Simulation summary

formula	space group	system	lab value	method	remark	result
Y3NiIn2Ga3	No. 157	Zn-on-Ga substitution (ZnGa), 1 in 9	-	r²SCAN+SOC	doubtful: it includes the strain energy of another functional's geometry	substitution energy 0.27 eV
NbNi2	I4/mmm	-	-	DFT (PBEsol)	-	C13 152.7 GPa; C33 400.2 GPa; C44 79.69 GPa; Poisson's ratio (Hill) 0.362
FeTa2O6	C2/m	-	FeTa2O6 (P42/mnm): ordered moment 4.08 μB (for Fe)	SOGGA	-	largest atomic spin magnetic moment 3.570 Bohr magnetons
Sc3Au2Ga4	C2/m	Zn substituting for Ga (next to 1 Au and 2 Ga), 1 in 16	-	r²SCAN+rVV10	-	substitution energy 0.19 eV
half-Heusler YbPtSb	-	(110)-oriented surface, 9.2 Å film	-	r2SCAN meta-GGA	doubtful	average DOS within approximately ±0.2 eV of the Fermi level 4.772 states/eV per atom
BaRu2BP	No. 107	neutral Ru antisite on the P site (RuP), 25-atom cell	-	r2SCAN meta-GGA	-	mean outward NN displacement Δr around the defect -0.062 Å; max. displacement of host atoms 0.302 Å
SrTaF7	P21/m	(010) surface, 14.4 Å film	-	HSE12s	doubtful: it includes the strain energy of another functional's geometry	surface formation energy 0.24 J m-2
Ca2MgRh3	-	(10-10)-oriented film, about 10 Å thick (on the ordered crystal's own axes), with Sr for the outermost Ca	-	HISS	-	work function 2.57 eV
Ag2GeTe3	Cc	Ga substituting for Ge, 1 in 6	-	MACE-MPA-0+D3(BJ) (machine-learned potential)	-	substitution energy -0.71 eV
Fe9Al8In4	No. 1	-	-	DFT (PBEsol)	-	mean bond length at the In site for 6-fold coordination 2.686 Å
RhIn5	No. 140	Mg-on-In substitution (MgIn) (10-fold site), 1 in 20	-	DFT (PBEsol)	-	substitution energy -0.36 eV
CrPtNi3	No. 12	(100)-oriented surface, 12.7 Å film	-	WC	doubtful: it includes the strain energy of another functional's geometry	surface formation energy 2.68 J m-2
Fr2Na3Br5	No. 12	(100)-oriented surface, 13.2 Å film	-	r2SCAN meta-GGA	-	surface formation energy 0.22 J m-2
Mg3Y3IrCuZn	No. 143	neutral C interstitial (C_i), 27-atom cell	-	DFT-LDA	-	average DOS within approximately ±0.4 eV of the Fermi level 0.708 states/eV per atom
Zr6GaBi2	No. 189	neutral Zr antisite on the Bi site (ZrBi), 27-atom cell	-	DFT (PBEsol)	-	average DOS within approximately ±0.4 eV of the Fermi level 0.744 states/eV per atom
CdSnS2	P63mc	-	-	DFT (PBEsol)	-	average volume per atom 25.4 Å3/atom
Sr4IrO6	R-3c	Mn substituting for Ir, 1 in 4	-	DFT (PBEsol)	-	total magnetic moment per cell 6 Bohr magnetons; largest atomic spin magnetic moment 2.513 Bohr magnetons
scheelite-type SrMoO4	No. 88	Ga-on-Mo substitution (GaMo), 1 in 4	-	SCAN+rVV10	doubtful: it includes the strain energy of another functional's geometry	substitution energy 8.25 eV
InAlPAs	No. 115	neutral As antisite on the P site (AsP), 32-atom cell, from the pure elements	-	PET-OMAD-S+D3(BJ) (machine-learned potential)	-	formation energy 0.17 eV
ScPt6Zn	No. 123	Ga-on-Zn substitution (GaZn), 1 in 4	-	r²SCAN+SOC	-	average DOS within approximately ±0.4 eV of the Fermi level 0.630 states/eV per atom
Ti2MnPt2CuAl2	P-4m2	Si substituting for Al, 1 in 8	-	r2SCAN meta-GGA	-	unit cell dimension a 4.276 Å; length of lattice vector c 6.086 Å; ⟨d⟩ from the doped site to its 8 NNs 2.588 Å; relative variation of the volume per atom -0.344 %
LaNi2Si2	No. 129	-	-	r2SCAN meta-GGA	-	average DOS within approximately ±0.4 eV of the Fermi level 0.599 states/eV per atom
La2AlSi	No. 38	(010)-oriented surface, 9.0 Å film	-	r2SCAN meta-GGA	-	average DOS within approximately ±0.2 eV of the Fermi level 0.968 states/eV per atom
Pt5NiCu4	No. 123	(110)-oriented surface, 7.7 Å film	-	DFT (PBEsol)	-	magnetic moment 0.12 μB per atom
HfMoSi4	No. 123	neutral Mo vacancy (VMo), 24-atom cell, from the pure elements	-	DFT (PBEsol)	-	formation energy 4.28 eV
CaCu2GaGe	Imm2	-	-	HSE06 hybrid DFT	-	calculated band gap Eg 0.00 eV
CaMg3O4	Pmmm	neutral O interstitial, 32-atom cell, from the pure elements	-	r2SCAN meta-GGA	-	formation energy 0.74 eV
Ni3AuPb6	No. 12	-	-	PBEsol+DMFT	-	maximum PM-phase persistent d-shell moment 0.065 Bohr magnetons; max. d-shell μ_inst 0.964 Bohr magnetons; quasiparticle mass enhancement factor m*/mb 1.209
SrY2O4	No. 63	Na-on-Sr substitution (NaSr), 1 in 4	-	r2SCAN meta-GGA	-	unit cell dimension a 3.363 Å; cell length b 11.19 Å; length of lattice vector c 11.01 Å; ⟨d⟩ from the doped site to its 6 NNs 2.642 Å; relative variation of the volume per atom -0.493 %
InAl2P2As	No. 119	-	-	r²SCAN+D4	-	directionally averaged hole effective mass (harmonic mean) 0.284 m₀
Pt2Pd2Ni5	C2/m	-	-	HSE06 hybrid DFT	-	average DOS within approximately ±0.2 eV of the Fermi level 0.298 states/eV per atom; spin polarization P close to the Fermi level -29.68 %; largest atomic spin magnetic moment 1.282 Bohr magnetons
Ca2PtAl3	No. 194	neutral Al vacancy (VAl), 36-atom cell, from the pure elements	-	MS-PBEl	doubtful: it includes the strain energy of another functional's geometry	formation energy 1.73 eV